DFT results

cell of 16 MgO formula units in the NaCl structure with 1 Ca substituting for Mg, stress-free, space group Im-3m, pseudocubic axes a ≤ b ≤ c, single domain at 0 K and fixed strain by DFT-PBEsol (remark: not checked against measurements; r2SCAN+rVV10 misses the rise in permittivity seen in real (Be,Mg)O films) -> permittivity between fields of ±1 MV/cm (along c) 11.1, polarization induced by 1 MV/cm (along c) 0.89 μC/cm², energy density stored at 1 MV/cm (along c) 0.45 J/cm³
CaPt5 (P6/mmm) by RPBE + Boltzmann transport (remark: the same calculation in r2SCAN missed its lab check) -> phonon-limited resistivity at 373 K (along a) 28.4 μΩ cm, phonon-limited resistivity at 373 K (along c) 19.0 μΩ cm, phonon-limited resistivity at 373 K (averaged over directions) 24.4 μΩ cm
α-cristobalite SiO2(101) with 4.9 Q3 silanols (single Si-OH) per nm², reaction O-Mo(NMe2)3* → O-Mo(NMe2)(NMeCH2)* + HNMe2 (hydrogen transfer between ligands; following O-H* + Mo(NMe2)4 → O-Mo(NMe2)3* + HNMe2; the grafted Mo is bonded to one O of the surface), 1.63 nm² cell by r2SCAN+rVV10 -> Bader charge of the reacting Mo atom at the transition state 1.90 e, Bader charge of the reacting C atom at the transition state 0.12 e, Bader charge of the reacting H atom at the transition state 0.33 e, Bader charge of the reacting N atom at the transition state -1.14 e
aqueous-phase germanium–oxygen bond cleavage by H3PO4 in germanium modeled as the Ge(GeH3)3–OH cluster, 3 further explicit waters, etchant at 1 mol/L, associative path by ωB97M-V/SMD//B3LYP-D4 (remark: this method missed its lab check; rough, as its top isn't a saddle) -> Gibbs energy barrier at 25 °C (largest rise from the reactants or any minimum reached first) 49.1 kJ/mol, log10 of the Eyring rate per bond in s⁻¹ (25 °C, 1 mol/L of etchant) 4.2, log10 of the second-order Eyring rate constant per bond in L mol⁻¹ s⁻¹ (25 °C, dilute limit) 4.2
adatom on Cu(111), reaction CuCl* + pyridine(g) → CuCl(py)* (py = pyridine) at the added Cu atom (originally bonded to 3 Cu), 1.37 nm² cell by rev-vdW-DF2//r2SCAN+rVV10 (remark: not checked against measurements) -> reaction energy of the ligand's uptake -1.35 eV
Ga2O3 (amorphous), one H2 molecule, at one cell's lowest site, centred 2.44 Å from the nearest atom of the undisturbed glass, closest contact H to O 2.29 Å by r2SCAN on r2SCAN+rVV10 geometries (remark: not checked against measurements; a learned potential made the glass; for the intact gas, which may also react with the glass) -> solution energy (from the free gas, negative if bound) 0.16 eV
aqueous [WO2F3(OH)]²⁻ ion, distorted octahedral, singlet by B3LYP-D4/C-PCM with no outer waters -> O-H bond length of the most positive H 0.969 Å, zero-point energy 63.9 kJ/mol, coordination number of W 6
the aqueous cleavage of the Si-O bond of Si(OSiH3)3-OSiH3 (a cluster model of SiO2) by HF with H3O⁺, 3 further explicit waters, etchant at 1 mol/L, its parts already together, associative path by ωB97M-V/SMD//B3LYP-D4 (remark: this method missed its lab check; the change with temperature is unreliable) -> Gibbs energy barrier at 80 °C (largest rise from the reactants or any minimum reached first) 86.6 kJ/mol, log10 of the Eyring rate per bond in s⁻¹ (80 °C, 1 mol/L of preassociated etchant) 0.1
the reaction Ti(C6H6)2(g) + 6 AlH(CH3)2(g) → TiAl(s) + 5 Al(CH3)3(g) + 3/2 C6H6(g) by CCSD(T) with measured sublimation enthalpies and rev-vdW-DF2's formation energy of the solid -> reaction enthalpy at 298 K -4.29 eV
dissociative electron attachment to gas-phase RuCl2(CO) producing RuCl2⁻ and CO by B2GP-PLYP-D3(BJ)//ωB97X-D3(BJ) (remark: not checked against measurements) -> thermochemical threshold energy at 0 K -1.29 eV
Ba-doped tetragonal (P42/nmc) HfO2 with Ba on 3.12% of cation sites and compensating vacancies on 1.56% of O sites, clamped to the polar phase's (111) plane at +1% biaxial strain, in its own lowest orientation, one quasi-random Hf31BaO63 cell by DFT (LDA) (remark: not checked against measurements; the tetragonal cell is distorted, and is tetragonal only on average) -> shortest edge of the pseudocubic cell 5.062 Å, middle edge of the pseudocubic cell 5.067 Å, longest edge of the pseudocubic cell 5.086 Å
gaseous CuCp2, name: bis(cyclopentadienyl)copper by binary-encounter-Bethe (BEB) theory on Hartree-Fock orbitals with an ωB97M-V threshold (remark: not checked against measurements; its ionization threshold is unsure; Hartree-Fock's electronic state may differ from DFT's) -> peak total electron-impact ionization cross section 24.0 Å², electron energy at the peak of the ionization cross section 76 eV
amorphous In-Zn oxide (In:Zn = 1:1), random atom, defect-free by LAK ΔSCF on r2SCAN geometries (remark: not checked against measurements; a learned potential made the glass) -> core-level O 1s binding-energy shift (relative to its element's mean in the defect-free film, mean over 32 sites) -0.03 eV, core-level O 1s binding-energy shift (relative to its element's mean in the defect-free film, lowest of 32 sites) -0.39 eV, core-level O 1s binding-energy shift (relative to its element's mean in the defect-free film, highest of 32 sites) 0.50 eV, scatter (1σ) of the core-level O 1s binding-energy shift (over 32 sites) 0.27 eV, core-level O 1s binding-energy shift (relative to its element's mean in the defect-free film, mean over the 10 sites where it's bonded to 2 In and 2 Zn) 0.15 eV, core-level O 1s binding-energy shift (relative to its element's mean in the defect-free film, mean over the 9 sites where it's bonded to 3 In and 1 Zn) -0.12 eV
diamond cubic Si (Fd-3m), B on Si's site next to interstitial Fe, charge 0, spin 3/2, about C3v symmetry, nucleus: Si with 4 Si at 2.36 to 2.39 Å and 1 Fe at 2.81 Å, 2.81 Å from the atom with the most spin, mean of 3 alike by PBEsol on HSE06 geometries -> net spin on the atom (in its Voronoi cell) 0.003 electrons
tantalum metal (Im-3m, #229), in biaxial tension in (110), equal strains in the plane, free along its normal by DFT-r2SCAN (remark: past the first instability in r2SCAN) -> volume change (at 8% biaxial strain) 6.0 %, volume change (at 10% biaxial strain) 7.5 %, volume change (at 12% biaxial strain) 8.6 %, volume change (at 14% biaxial strain) 9.1 %
ordinary bond between two As atoms in the near-interface region of Al2O3 on (001)-oriented, As-terminated In0.5Ga0.5As, 1.2 Å into the In0.5Ga0.5As from interface 1, the upper As-terminated (001) face of In0.5Ga0.5As against Al2O3, at a site bonded to 1 As + 1 Ga + 1 In by DFT-HSE06 (remark: one site in one model; one charge is only metastable; this method missed its lab check; includes rebonding) -> mass-weighted displacement ΔQ between the charge states (+2/+1) 11.1 amu^½ Å